We ran r2SCAN, for one domain at 0 K on the calcium titanium oxide CaTiO3 (#161) and found that its absolute value of the piezoelectric charge constant d_33 along the c axis is 30.8 pC/N.
We ran r2SCAN+rVV10 on the cesium palladium antimonide Cs2PdSb2 (#63) (temperature: 300) and found that its Γ_4ph/Γ_total of heat-carrying phonons at 300 K (r2SCAN, BTE) is 25 % and its phonon mean free path at 50% cumulative lattice thermal conductivity at 300 K (BTE, r2SCAN) is 3.9 nm.
We ran DFT-r2SCAN on Mg2PBr (R-3m) and found that its calculated density is 2.85 g/cm^3, its energy relative to the most stable decomposition products is 48 meV atom⁻¹ and its E_coh is 3.15 eV atom⁻¹.
We ran DFT-PBEsol on intermetallic Th3ScPb3Bi (#8) and found that its E_form is -0.4 eV atom⁻¹.
When double perovskite Ba2CdTeO6 is calculated with DFT-r2SCAN, the volume is 15 Å^3/atom.
When Y2O2(CN2) (#194) is calculated with DFT-r2SCAN, the electron DOS mass is 0.85 m_0, the minimum directional electron effective mass is 0.66 m_0, the electron effective mass in the heaviest direction is 1.61 m_0, the CB to CB+1 separation ΔE at the CBM k-point is 0.17 eV, the DOS effective mass m_d* for holes is 6.95 m_0 and the minimum eigenvalue of the hole effective-mass tensor is 2.36 m_0.
When the yttrium mercury indium chloride Y3HgInCl12 (#12) is calculated with DFT-HSE06, the calculated E_gap is 0.8 eV.
We ran DFT-r2SCAN on intermetallic LiYSn (#186) and found that its calculated density is 5.10 g/cm^3, its energy relative to the most stable decomposition products is -83 meV atom⁻¹, its E_coh is 3.74 eV atom⁻¹ and its electronic density of states at the Fermi level N(E_F) is 0.17 per eV per atom.
When AlB2-type LuB2 is calculated with DFT-r2SCAN, the photon-energy span of the hyperbolic band is 0.00 eV, the lowest principal plasma energy is 5.68 eV and the −ε′/ε″ (633 nm) is 0.00.
When the scandium titanium nitride ScTi2N3 (#71) is calculated with DFT-PBEsol, the electrical resistivity of a square nanowire 8 nm wide at 300 K is 22.1 micro-ohm cm.
We ran DFT-r2SCAN on intermetallic BaMg2Pb2 (#129) and found that its net spin moment is 0.0 Bohr magnetons per atom.
We ran DFT-r2SCAN on Yb3Ag3Ge2As (#189) and found that its maximum on-site magnetic moment is 0.36 Bohr magnetons, its magnetic polarization J is 0.08 T, its absolute spin polarisation at the Fermi level is 76 % and its energetic preference for ferromagnetism over the lowest-lying alternative ordering is 4 meV per magnetic atom.